Simulation summary

1. beta1-K2ThF6: DFT-r2SCAN static εr 8.0
2. Hg2ZnS2Se [P3m1], -2% uniaxial strain along [1-100]: PET-OMat-S (machine-learned potential) strain energy Es 1.558 meV per atom, σ (uniaxial, tension positive) -0.947 GPa
3. LaIrGe [I41md]: DFT-PBEsol C33 198.2 GPa, C44 14.05 GPa, Poisson's ratio (Voigt–Reuss–Hill average) 0.409, polycrystalline longitudinal sound velocity 3.817 km s⁻¹, transverse wave speed cT in a polycrystalline solid 1.494 km s⁻¹, Debye temperature from elastic constants 179.7 K
4. NbMoN2 [P-3m1], +2.4% (10-10) biaxial strain: DFT-PBE mean density of states in a window of roughly ±0.2 eV centred on EF 0.442 states/eV per atom, average Fermi velocity 5.377 10⁵ m/s, strain energy Es 24.77 meV per atom, average in-plane normal stress (+ tensile, − compressive) 15.09 GPa
5. MgZnSe2 [Pmc21]: DFT (LDA) calculated Eg 1.95 eV
6. MoWSe4 [P-3m1], +1.2% uniaxial strain parallel to [11-20]: PBE+D3(BJ) average lateral strain -0.213 %
7. ScNi6C2Te2 [Pm], +1.2% (100) biaxial strain: DFT-PBEsol longest center-to-vertex distance in the C coordination polyhedron 2.013 Å, strain along the (100) plane normal -0.950 %
8. ZrTi3Si3Ge [Pm], +1.6% equibiaxial strain in (001), other strain components zero: DFT-PBEsol mean density of states in a window of roughly ±0.2 eV centred on EF 0.305 states/eV per atom, strain energy Es 8.391 meV per atom, average in-plane normal stress (+ tensile, − compressive) 5.351 GPa